Calculated properties

Se3TeTiZr [P3m1], Nb incorporated on the Ti sublattice (Nb_Ti), sublattice concentration 1/4
functional: HSE06+D3(BJ)
ΔE_sub: 1.27 eV

O7Si2SrV [Cmcm], S incorporated on the O sublattice (S_O) (site 4 of 4), sublattice concentration 1/28
functional: vdW-DF2
remark: doubtful: it includes the strain energy of another functional's geometry
ΔE_sub: 4.03 eV

phi-AgIn2 [I4/mcm], Li incorporated on the In sublattice (Li_In), sublattice concentration 1/16
functional: MACE-MPA-0 (machine-learned potential)
ΔE_sub: -0.49 eV

Al2CaPd4Y [P-6m2], La incorporated on the Y sublattice (La_Y), sublattice concentration 1/4
functional: OFR2
ΔE_sub: 0.32 eV

GaMn8Ti3 [P3m1], Mg incorporated on the Ti sublattice (Mg_Ti) (next to 12 Mn and 4 Ti), sublattice concentration 1/9
functional: r²SCAN+rVV10+SOC
ΔE_sub: 1.54 eV

Mg2MoPd9 [P4/mmm], In substituting for Mg, 1 in 8
functional: r2SCAN
ΔE_sub: -0.10 eV

Cd7MgTe8 [I-42m], Al incorporated on the Cd sublattice (Al_Cd) (site 3 of 3), sublattice concentration 1/14
functional: r²SCAN+rVV10
remark: doubtful: it includes the strain energy of another functional's geometry
ΔE_sub: 1.26 eV

Ga3In4Sb7 [I-4m2], Zn incorporated on the Ga sublattice (Zn_Ga) (site 2 of 2), sublattice concentration 1/6
functional: PET-MAD-S 1.6 (machine-learned potential)
ΔE_sub: 0.32 eV

CuGe2LaNi [Cmme], Al incorporated on the Ge sublattice (Al_Ge) (5-fold site), sublattice concentration 1/12
functional: PET-OMat-S (machine-learned potential)
ΔE_sub: 0.66 eV

MoN5TaW3 [P3m1], P incorporated on the N sublattice (P_N) (site 1 of 5), sublattice concentration 1/20
functional: HSE06
ΔE_sub: 0.93 eV

S7SeV2W2 [P3m1], As incorporated on the S sublattice (As_S) (site 6 of 7), sublattice concentration 1/21
functional: r²SCAN+D3(BJ)
remark: doubtful: it includes the strain energy of another functional's geometry
ΔE_sub: 2.15 eV

stannite Cu2HgSiTe4 [I-42m], Ni incorporated on the Cu sublattice (Ni_Cu), sublattice concentration 1/10
functional: r2SCAN
ΔE_sub: 0.64 eV

Pt2S8SnTi [P2/m], Nb incorporated on the Pt sublattice (Nb_Pt) (site 1 of 2), sublattice concentration 1/4
functional: HSE06
remark: doubtful: it includes the strain energy of another functional's geometry
ΔE_sub: -1.22 eV

Au5Pd5Sr2 [Pmmm], In incorporated on the Au sublattice (In_Au) (12-fold site), sublattice concentration 1/10
functional: MS-B86bl
remark: doubtful: it includes the strain energy of another functional's geometry
ΔE_sub: -0.49 eV

CdHg2S2Se [Cmc21], As incorporated on the Se sublattice (As_Se), sublattice concentration 1/6
functional: HSE06
remark: doubtful: it includes the strain energy of another functional's geometry
ΔE_sub: 2.23 eV

Ge5Si7 [Pm], C incorporated on the Ge sublattice (C_Ge) (site 1 of 5), sublattice concentration 1/10
functional: r2SCAN
ΔE_sub: 1.40 eV

AlCu2Ta [P4mm], Ga incorporated on the Al sublattice (Ga_Al), sublattice concentration 1/8
functional: optPBE-vdW
ΔE_sub: 0.38 eV

Ag4BrCl3 [I-42m], S incorporated on the Cl sublattice (S_Cl) (site 2 of 2), sublattice concentration 1/12
functional: r²SCAN+D3(BJ)-ATM
remark: doubtful: it includes the strain energy of another functional's geometry
ΔE_sub: 1.54 eV

GaN7Sc6 [C2/m], C incorporated on the N sublattice (C_N) (site 4 of 4), sublattice concentration 1/21
functional: rev-vdW-DF2
remark: doubtful: it includes the strain energy of another functional's geometry
ΔE_sub: 4.19 eV

C15 GdNi2, Y incorporated on the Gd sublattice (Y_Gd), sublattice concentration 1/8
functional: r2SCAN
remark: doubtful: it includes the strain energy of another functional's geometry
ΔE_sub: -0.12 eV

Mg4Sr5Zn [P4/mmm], Hg incorporated on the Zn sublattice (Hg_Zn), sublattice concentration 1/4
functional: r²SCAN+SOC
remark: doubtful: it includes the strain energy of another functional's geometry
ΔE_sub: -1.02 eV

Pd4RuTi3 [P4/mmm], Pt incorporated on the Pd sublattice (Pt_Pd) (next to 8 Pd, 1 Ru and 5 Ti), sublattice concentration 1/16
functional: HSE06
ΔE_sub: -0.51 eV

Bi3O7Ta [C2221], Mo incorporated on the Ta sublattice (Mo_Ta), sublattice concentration 1/4
functional: HSE06
remark: doubtful: it includes the strain energy of another functional's geometry
ΔE_sub: 3.90 eV

Si3Ta5 [Fmmm], In incorporated on the Ta sublattice (In_Ta) (11-fold site), sublattice concentration 1/20
functional: r2SCAN
ΔE_sub: 3.06 eV